Task: estimate the ωB97M-V//ωB97X-D3(BJ) result for the gas-phase reaction MoCp2 + Si(OH)(OSiH3)3 → MoH(OSi(OSiH3)3)Cp2 (second reactant: a molecular model of a lone silanol; surface modeled: silica) (remark: not checked against measurements).
Answer: H(TS) − H(separated reactants) at 298 K on the triplet (S = 1) surface 71.9 kJ mol⁻¹